DFT results

Compound	Case	Functional	Remark	Result
the reaction ZrCp2Cl2* → Zr(cyclo[CCHCHCHCH])CpCl2* + H* on Si-terminated ZrSi2(021) (axes c < a < b)	-	harmonic transition-state theory on r²SCAN+rVV10//rev-vdW-DF2	the same calculation in rev-vdW-DF2 missed its lab check on barriers; the barrier may be far too high, as the path may not begin at the reactant's lowest pose	log10 of the rate constant of the forward reaction in s⁻¹ at 200 °C 1.7; log10 of the rate constant of the forward reaction in s⁻¹ at 300 °C 3.6; log10 of the rate constant of the forward reaction in s⁻¹ at 400 °C 4.9; log10 of the site-normalized backward rate constant in s⁻¹ at unit coverages, 300 °C -6.6; log10 γ at 300 °C, γ = reaction probability per gas-surface collision -5.4
the reaction N2H4* → 2 NH2* on Mo(321) precovered with 10.8 F per nm²	1.11 nm² cell	harmonic transition-state theory on RPBE//rev-vdW-DF2	the layer rearranges into a higher form than its reference, and a lower one may exist	log10 of the rate constant of the forward reaction in s⁻¹ at 200 °C 6.2; log10 of the rate constant of the forward reaction in s⁻¹ at 300 °C 7.5; log10 of the rate constant of the forward reaction in s⁻¹ at 400 °C 8.4
reaction Ru(PhEt)(chd)* → Ru(chd)* + PhEt* on Ru(0001) precovered with 7.5 O per nm²	1.59 nm² cell, PhEt: ethylbenzene, chd: 1,3-cyclohexadiene	harmonic transition-state theory on rev-vdW-DF2	this method missed its lab check on clean surfaces' barriers; may be too fast, as any rise to the separated fragments isn't counted	log10 of the rate constant of the forward reaction in s⁻¹ at 200 °C -3.8; log10 of the rate constant of the forward reaction in s⁻¹ at 300 °C -0.6; log10 of the rate constant of the forward reaction in s⁻¹ at 400 °C 1.6
the reaction Ir(EtCp)(chd)* → Ir(cyclo[CH2CHCHCHCHCH])(EtCp)* + H* on Ir(100)	chd: 1,3-cyclohexadiene	harmonic transition-state theory on rev-vdW-DF2	this method missed its lab check on barriers; an adsorbed state has a lower form, perhaps behind a barrier	log10 of the rate constant of the forward reaction in s⁻¹ at 200 °C 6.3; log10 of the rate constant of the forward reaction in s⁻¹ at 300 °C 7.4; log10 of the rate constant of the forward reaction in s⁻¹ at 400 °C 8.2
the reaction Rh(CH2CHCH2)2* → Rh(CH2CHCH2)* + CH2CHCH2* on Rh(100)	-	harmonic transition-state theory on r²SCAN+rVV10//rev-vdW-DF2	the same calculation in rev-vdW-DF2 missed its lab check on barriers	log10 of the rate constant of the forward reaction in s⁻¹ at 200 °C 9.5; log10 of the rate constant of the forward reaction in s⁻¹ at 300 °C 10.1; log10 of the rate constant of the forward reaction in s⁻¹ at 400 °C 10.5; log10 of the site-normalized backward rate constant in s⁻¹ at unit coverages, 300 °C 9.4
reaction Ni(Me-amd)2* → Ni(Me-amd)* + Me-amd* on Al/Ni-terminated NiAl(110) precovered with 5.5 C2H5 per nm²	1.64 nm² cell, Me-amd: N,N'-dimethylacetamidinate	harmonic transition-state theory on RPBE//rev-vdW-DF2	the layer rearranges into a lower form than its reference; the barrier may be far too high, as the path may not begin at the reactant's lowest pose; counts from the reactant's rearranged layer; the top may be too high, as its layer is in a higher form than the reactant's; the search may have missed a lower arrangement of the layer; the barrier may be far too high, as the top wasn't joined to the reactant; getting through the layer probably has a higher barrier; no saddle, as the path falls straight to the products; may be too fast, as any rise to the separated fragments isn't counted; the reactant is unbound in this method, so this means little	log10 of the rate constant of the forward reaction in s⁻¹ at 200 °C -37.3; log10 of the rate constant of the forward reaction in s⁻¹ at 300 °C -29.5; log10 of the rate constant of the forward reaction in s⁻¹ at 400 °C -24.0
reaction AlH3(N(CH3)3)* → AlH2(N(CH3)3)* + H* on Al-terminated D023-ZrAl3(110)	-	harmonic transition-state theory on RPBE//rev-vdW-DF2	only an estimate, as no saddle converged	log10 of the rate constant of the forward reaction in s⁻¹ at 200 °C 12.1; log10 of the rate constant of the forward reaction in s⁻¹ at 300 °C 12.2; log10 of the rate constant of the forward reaction in s⁻¹ at 400 °C 12.3; log10 of the site-normalized backward rate constant in s⁻¹ at unit coverages, 300 °C 10.9; log10 γ at 300 °C, γ = reaction probability per gas-surface collision 0.0
bond scission in SiH3F* yielding SiH3* + F* on Si-terminated HfSi(210) (axes chosen so that b < c < a)	-	harmonic transition-state theory on optB88-vdW//rev-vdW-DF2	the same calculation in rev-vdW-DF2 missed its lab check on barriers	log10 of the rate constant of the forward reaction in s⁻¹ at 200 °C 7.4; log10 of the rate constant of the forward reaction in s⁻¹ at 300 °C 8.3; log10 of the rate constant of the forward reaction in s⁻¹ at 400 °C 9.0; log10 of the site-normalized backward rate constant in s⁻¹ at unit coverages, 300 °C 5.3; log10 γ at 300 °C, γ = reaction probability per gas-surface collision 0.0